DFT results

When CsNb<sub>4</sub>O<sub>5</sub>F in P4/mmm is calculated with G0W0@r2SCAN, the G0W0 band narrowing at the Fermi level (r2SCAN starting point) is -2 %, the occupied quasiparticle bandwidth from one-shot GW on r2SCAN is 10.76 eV and the G0W0 quasiparticle weight at the Fermi level (r2SCAN starting point) is 0.632.